Simulation summary

Compound & Space group & Method & Result \\
\hline
orthorhombic KLiAg2Cl4 & I222 & r2SCAN+rVV10 & electron density of states mass 0.48 m_e; effective density of conduction states at 300 K 8.2e+18 per cm³; distance to the next conduction band 2.65 eV; hole mass 0.93 m_e; hole density of states mass 0.98 m_e; effective density of valence states at 300 K 2.4e+19 per cm³ \\
C24H16Br4Cu2FeN8 & P-1 & r2SCAN+rVV10 & electron density of states mass 6.1 m_e; effective density of conduction states at 300 K 3.7e+20 per cm³; distance to the next conduction band 0.00 eV; hole density of states mass 19 m_e; effective density of valence states at 300 K 2.2e+21 per cm³; distance to the next valence band 0.23 eV \\
rhombohedral Na3In3OsO8 & R-3m & r²SCAN & electron density of states mass 8.1 m_e; effective density of conduction states at 300 K 5.8e+20 per cm³; distance to the next conduction band of its spin 0.00 eV; distance to the conduction bottom of the other spin 0.36 eV; hole mass 4.2 m_e; hole density of states mass 7.3 m_e \\
BaCaCdBr6 & P-31c & r2SCAN+rVV10 & electron density of states mass 0.53 m_e; effective density of conduction states at 300 K 9.7e+18 per cm³; distance to the next conduction band 0.25 eV; hole mass 7.6 m_e; hole density of states mass 16 m_e; effective density of valence states at 300 K 1.5e+21 per cm³ \\
La11Mn3C18 & R-3 & r²SCAN & electron density of states mass 1.3 m_e; effective density of conduction states at 300 K 3.9e+19 per cm³; distance to the next conduction band 0.01 eV; hole mass 1.2 m_e; hole density of states mass 3.2 m_e; effective density of valence states at 300 K 1.5e+20 per cm³ \\
monoclinic KCu3Te2 & C2/m & r²SCAN & electron density of states mass 0.19 m_e; effective density of conduction states at 300 K 2e+18 per cm³; distance to the next conduction band 0.48 eV; hole mass 0.44 m_e; hole density of states mass 1.8 m_e; effective density of valence states at 300 K 6.2e+19 per cm³ \\
orthorhombic Ce3AgS6 & Cmc2_1 & r²SCAN & electron density of states mass 20 m_e; effective density of conduction states at 300 K 2.2e+21 per cm³; distance to the next conduction band of its spin 0.11 eV; hole density of states mass 23 m_e; effective density of valence states at 300 K 2.8e+21 per cm³; distance to the next valence band of its spin 0.44 eV \\
tetragonal RbAg2PO4 & I-42m & r²SCAN & electron density of states mass 0.41 m_e; effective density of conduction states at 300 K 6.6e+18 per cm³; distance to the next conduction band 3.90 eV; hole mass 1.4 m_e; hole density of states mass 1.3 m_e; effective density of valence states at 300 K 3.9e+19 per cm³ \\
orthorhombic Ag3TeF7 & Cmc2_1 & r²SCAN & electron density of states mass 2.4 m_e; effective density of conduction states at 300 K 9.3e+19 per cm³; distance to the next conduction band 0.70 eV; hole mass 6.1 m_e; hole density of states mass 8.1 m_e; effective density of valence states at 300 K 5.8e+20 per cm³ \\
tetragonal Mg4Te3Se & P-4m2 & r2SCAN+rVV10 & electron density of states mass 0.25 m_e; effective density of conduction states at 300 K 3.2e+18 per cm³; distance to the next conduction band 0.57 eV; hole mass 1.0 m_e; hole density of states mass 3.0 m_e; effective density of valence states at 300 K 1.3e+20 per cm³ \\
orthorhombic CaBi2(O2)(PO4)2 & Fdd2 & r²SCAN & electron density of states mass 1.1 m_e; effective density of conduction states at 300 K 2.9e+19 per cm³; distance to the next conduction band 0.65 eV; hole mass 1.2 m_e; hole density of states mass 1.2 m_e; effective density of valence states at 300 K 3.3e+19 per cm³ \\
cubic Ra2AgIO6 & Fm-3m & r²SCAN & electron density of states mass 0.30 m_e; effective density of conduction states at 300 K 4.1e+18 per cm³; distance to the next conduction band 4.25 eV; hole mass 0.96 m_e; hole density of states mass 6.5 m_e; effective density of valence states at 300 K 4.2e+20 per cm³ \\